Simulation summary

HSE06 ΔSCF on r2SCAN+rVV10 geometries run on a-SiO2 (4.1 Si-CH3/nm²), C atom (in C2H5; bonded to 2 H and C, and to Si of the surface) of reacted AlEt3 (split into C4H10Al (on O) and C2H5 (on Si)), surface coverage 0.69 nm⁻² (remark: not checked against measurements; one small patch, and a learned potential made the glass; other products may be lower) finished: core-level shift (CLS) of C 1s relative to carbon bonded to 2 H, one C and one Al in the free AlEt3 molecule = 0.07 eV
r2SCAN on r2SCAN+rVV10 geometries run on bare, distorted (100) surface of cubic TaN, surface Ta atom (bonded to 5 N, and to O of the adsorbate; 0.6 Å below the adsorbate-free surface's top heavy atom; one of 2 alike) beside reacted HCOOH (split into CHO2 (on Ta) and H (on N)), surface coverage 0.65 nm⁻² (remark: the thin slab distorts; the surface is metastable, as it has a lower form; other products may be lower) finished: Bader effective charge of tantalum in the ground state = 1.90 e, final-state Bader charge of Ta, including the core-hole charge = 1.40 e
PBEsol ΔSCF on r2SCAN+rVV10 geometries run on clean (110) surface of tungsten, N atom (in C8H23N4Zr; bonded to 2 C and Zr, and to W of the surface; one of 2 alike) of reacted Zr(NMe2)4 (split into C8H23N4Zr (on W) and H (on W)), surface coverage 0.88 nm⁻² (remark: its lab check passed, but had no case like this; other products may be lower) finished: N 1s core-level binding energy (CLBE, Fermi-level reference, aligned to one measured peak) = 398.81 eV
DFT-r2SCAN run on amorphous phase of In-Ga-Zn-O with 1:3:2 cation stoichiometry, Ga atom (with a share of the trapped electrons; neighbours O at 1.85, 1.88 and 1.98 Å; nearest metal Ga at 2.40 Å; 5.26 Å from the defect) at interstitial H (charge -1; as a hydroxyl; nearest metals Zn at 2.6 Å, In at 2.6 Å, In at 2.7 Å, Ga at 3.0 Å and Ga at 3.1 Å) (remark: such values missed their lab check; a learned potential made the glass; metals trap two of the electrons, and in HSE06 such forms are almost never as stable as charge +1) finished: quadrupole interaction constant C_Q of the ⁷¹Ga nucleus = -23.3 MHz, quadrupole asymmetry parameter η = 0.79
RPBE//rev-vdW-DF2 run on Ru(0001) slab with a CO adsorbate layer, simulation cell of 1.02 nm² in the surface plane (remark: the surface itself rearranges; at best metastable in rev-vdW-DF2; a forced packing, past saturation) finished: mean adsorption energy (per adsorbate, negative for favorable adsorption) at a surface density of 19.6 nm⁻² = 0.41 eV
r2SCAN with a full core hole run on amorphous phase of In-Ga-Zn-O with 1:1:2 cation stoichiometry, O atom (neighbours Ga at 1.89 Å (which has 4 O), Zn at 1.99 Å (4 O), In at 2.07 Å (5 O), Zn at 2.29 Å (5 O)), defect-free, melt-quenched sample 1, broadened by 1 eV, energy scale aligned to the experimental peak of ZnO (remark: not checked against measurements; a learned potential made the glass) finished: O K-edge absorption cross section at the 1st of 4 peaks = 0.70 Mb, O K-edge absorption cross section at the 2nd of 4 peaks = 0.89 Mb, O K-edge NEXAFS cross section at the 3rd of 4 maxima = 1.12 Mb, O K-edge absorption cross section at the 4th of 4 peaks = 0.51 Mb
DFT-HSE06 run on 2H-WSe2 (space group P63/mmc), Ti on W's site (remark: less sure for a partly filled d or f shell; this method missed its lab check) finished: (2-/-) double acceptor level above the valence band = 0.81 eV, (2-/-) double acceptor level below the conduction band = 0.70 eV
rev-vdW-DF2//r2SCAN+rVV10 run on fluorinated monoclinic HfO2(-111) surface at a F coverage of 18.3 nm⁻², reaction Hf(NMe2)3* + F* → Hf vacancy + HfF(NMe2)3(g) at a top Hf atom (originally bonded to already come out onto the surface, 6.3 Å from its site, and has 6 F), 1.31 nm² cell of a rebuilt version of the surface (remark: not checked against measurements; the surface has many rebuilt forms, and lower ones may exist; the surface is metastable, as it has a lower form) finished: ΔE_des of the etch product = 2.51 eV